Computed values

In5AlN4P2 (P3m1), Zn substitutional on In (site 5 of 5), 5% Zn by GAM -> density of states N(E) averaged over approximately E_F ± 0.4 eV 0.093 states/eV per atom
(1 0 0) Ca5LaN4 surface (C2/m), 7.6 Å film by DFT-LDA -> surface energy 0.71 J m-2
OsHCl6 (C2/m), Tc substitutional on Os, 1 in 4 by rVV10 -> cell spin magnetic moment 0.999 Bohr magnetons, max. atomic spin moment m_s 1.543 Bohr magnetons
(1 0 0) Rb2CuTaS4 surface (Fddd), 5.5 Å film by HSE06 hybrid DFT -> calculated minimum direct energy gap 1.493 eV
Ba2AgGa4Ge3 (P-4m2), neutral Ba vacancy, 30-atom cell, from the pure elements by r2SCAN meta-GGA -> E_form 2.90 eV
orthorhombic CaTiO3 (Pnma), In substituting for Ca, 1 in 8 by PET-OMat-S (machine-learned potential) -> substitution energy E_sub 4.52 eV
Ti2VO5 (C2/c), Sn substitutional on Ti, 1 in 8 by r2SCAN meta-GGA -> calculated electronic gap between occupied and empty levels 0.052 eV
(1 1 0) BaMgGe surface (P2_13), 10.2 Å film by HSE12s -> CBM depth below vacuum 2.04 eV
(11-20) NbAu2 surface (P6/mmm), 6.9 Å film by HISS (remark: doubtful: it includes the strain energy of another functional's geometry) -> surface energy 2.03 J m-2
Li2PbO3 (C2/c), (010) surface, 13.9 Å film by HSEsol -> calculated minimum direct energy gap 2.598 eV
(1 1 0) CrIr surface (P4/mmm), 9.3 Å film by DFT (PBEsol) (remark: doubtful) -> spin polarization around the Fermi energy 13.72 %, max. atomic spin moment m_s 2.071 Bohr magnetons
Hg3ZnSe4 (I-42m) by PET-MAD-S 1.6 (machine-learned potential) (remark: without LO-TO splitting) -> highest optical phonon frequency at Γ 198 cm-1
Zr6Zn5In (Immm) by SevenNet-l3i5 (machine-learned potential) -> atomic volume 19.3 Å3/atom
(0 0 1) Ta2Al surface (I4_1/amd), 19.4 Å film by r2SCAN meta-GGA -> vacuum work function 4.59 eV
AlB7N4P4 (Cm), sheet, 1 layer by r2SCAN+D3(BJ) (remark: doubtful: the k-mesh, or the interpolation on it, may be too coarse) -> vacuum work function 5.21 eV
(0 1 0) MgCdSSe surface (Pmc2_1), 14.4 Å film by PBEsol+D3 -> CBM depth below vacuum 4.14 eV